First-principles data

atomic H adsorbed on Ru(0001) precovered with 1.9 cod per nm², 1.59 nm² cell, cod: 1,5-cyclooctadiene | r2SCAN+rVV10//rev-vdW-DF2 (remark: the same calculation in rev-vdW-DF2 missed its lab check on clean surfaces; the clean surface's cell may differ in width) | adsorption energy difference from the bare surface (positive if weaker) 0.16 eV
MoCp2Cl2 adsorbed on Mo(110) precovered with 9.1 O per nm², slab area 1.75 × 10⁻¹⁴ cm² per cell | optB88-vdW//rev-vdW-DF2 (remark: the same calculation in rev-vdW-DF2 missed its lab check on clean surfaces; an adsorbed state may be short-lived; it may split as it lands; it binds differently on the clean surface) | adsorption energy difference from the bare surface (positive if weaker) 0.46 eV